Simulation summary

Crystal & Method & Excess of the least direct gap over the band gap by DD-r2SCANH [eV] \\
\hline
langbeinite (K2Mg2(SO4)3) & DD-r²SCANH & 0.02 \\
chalcopyrite-type CuPN2 & DD-r²SCANH with spin-orbit coupling & 0.29 \\